DFT results

formula & symmetry & theory & result \\
\hline
rock-salt KCl & Fm-3m & r²SCAN+rVV10 & average Bader volume of K 21.3 Å3; average Bader volume of Cl 39.3 Å3 \\
Bi$_{2}$MgRa$_{2}$ & Ibam & r²SCAN+rVV10 & average Bader volume of Ra 37.5 Å3; average Bader volume of Mg 8.3 Å3; average Bader volume of Bi 62.7 Å3 \\
In$_{5}$AuSr$_{2}$ & Cmcm & DFT-r2SCAN & average Bader volume of Sr 21.2 Å3; average Bader volume of Au 37.1 Å3; average Bader volume of In 29.1 Å3 \\
Pt$_{6}$Ni$_{5}$As & Immm & DFT-r2SCAN & average Bader volume of Ni 10.0 Å3; average Bader volume of Pt 16.5 Å3; average Bader volume of As 13.1 Å3 \\
Ti5Nb5Si6 & Amm2 & DFT-r2SCAN & average Bader volume of Ti 10.3 Å3; average Bader volume of Nb 16.5 Å3; average Bader volume of Si 19.1 Å3 \\
Ba2CuGaS4 & P21/m & DFT-r2SCAN & average Bader volume of Ba 26.0 Å3; average Bader volume of Cu 14.7 Å3; average Bader volume of Ga 12.6 Å3; average Bader volume of S 28.9 Å3 \\
NiV$_{2}$B$_{2}$ & P4/mbm & DFT-r2SCAN & average Bader volume of V 8.5 Å3; average Bader volume of Ni 11.2 Å3; average Bader volume of B 9.1 Å3 \\
ZrNa$_{2}$Br$_{6}$ & R$\bar{3}$ & r²SCAN+rVV10 & average Bader volume of Na 9.4 Å3; average Bader volume of Zr 12.7 Å3; average Bader volume of Br 39.3 Å3 \\